Simulation summary

Q: What does r2SCAN+rVV10 give for monoclinic Sb$_{2}$AsS$_{2}$ (C2/m, monoclinic)?
A: The hole density of states mass is 0.41 m_e, the effective density of valence states at 300 K is 6.5e+18 per cm³ and the distance to the next valence band is 0.54 eV.

Task: estimate the DFT-r2SCAN result for trigonal K$_{3}$LiZn$_{2}$F$_{8}$ (P$\bar{3}$m1, trigonal).
Answer: energy above hull 95 meV/atom, cohesive energy 3.82 eV/atom and density 3.25 g/cm³

Task: estimate the DFT-r2SCAN result for monoclinic Ac$_{2}$ScInS$_{6}$ (P2$_{1}$/c, monoclinic).
Answer: mean Bader charge (Sc) 1.87 e, mean Bader charge (In) 1.47 e, mean Bader charge (Ac) 2.13 e and mean Bader charge (S) -1.27 e

Q: What does DFT-r2SCAN give for orthorhombic Ba$_{2}$PdPtIn$_{4}$ (Amm2, orthorhombic)?
A: The mean Bader charge (Ba) is 1.23 e, the mean Bader charge (Pd) is -1.00 e, the mean Bader charge (Pt) is -1.39 e and the mean Bader charge (In) is -0.02 e.

Task: estimate the DFT-HSE06 result for rhombohedral K$_{2}$PtNp$_{3}$O$_{12}$ (R$\bar{3}$m, rhombohedral).
Answer: calculated least direct gap 2.58 eV

Q: What does r2SCAN+rVV10 give for trigonal HgPuSnCl$_{6}$ (P312, trigonal)?
A: The net moment is 0.00 μB/atom.

Q: What does DFT-r2SCAN give for Sc3IrAg2 (Cmmm)?
A: The states at the Fermi level is 0.59 per eV per atom.

Task: estimate the DFT-r2SCAN result for trigonal BaCaTc$_{2}$O$_{8}$ (P$\bar{3}$m1, trigonal).
Answer: electron density of states mass 7.0 m_e, effective density of conduction states at 300 K 4.7e+20 per cm³, distance to the next conduction band of its spin 0.39 eV, hole mass 8.8 m_e, hole density of states mass 13 m_e and effective density of valence states at 300 K 1.2e+21 per cm³